DFT results

Within LC-ωPBE, an O vacancy near the SiO₂/Al₀.₂₅Ga₀.₇₅N interface, polar faces of Al₀.₂₅Ga₀.₇₅N (5.9 Å into the amorphous SiO2 from interface 1, the metal face, (0001), of Al0.25Ga0.75N against SiO2, total charge 0, reaction: among the atoms of Si-Si + a free H atom, a step that forms Si-H) (remark: one path at one site in one model; not checked against measurements) is found to have an energy of the final state relative to the neutral site alone and a free H atom of -3.23 eV.
Hf at the coincidence interface of Mo(110) with Ru(0001) (one solute atom per 1.05 nm², matched at 15:16 surface cells, rotated by 24.7°, Ru strained by 3% and 0.9%) was studied in RPBE (remark: not checked against measurements; an idealized interface, with no sites tried inside the Ru), where its segregation energy from a substitutional site in bulk Mo (negative if bound) (most stable site) equals -0.32 eV.
Within PBEsol on r2SCAN geometries, Ni_{Al} in AlCTa₂ (space group P6₃/mmc, no. 194) (remark: not checked against measurements) is found to have a solution energy (against bulk Ni and bulk Al) of 0.89 eV.
An O atom (neighbours Zn at 1.84 Å (which has 3 O), Zn at 1.96 Å (5 O), In at 2.13 Å (5 O)) in amorphous In-Ga-Zn oxide (In:Ga:Zn = 1:1:4) (defect-free, quenched sample 5, 1 eV broadening, energy scale calibrated to ZnO's measured peak) was studied in LAK with a full core hole on r2SCAN geometries (remark: not checked against measurements; a learned potential made the glass), where its peak cross-section of the O K-edge absorption (1st of 3 peaks) equals 1.06 Mb, its peak cross-section of the O K-edge absorption (2nd of 3 peaks) equals 0.67 Mb and its peak cross-section of the O K-edge absorption (3rd of 3 peaks) equals 0.37 Mb.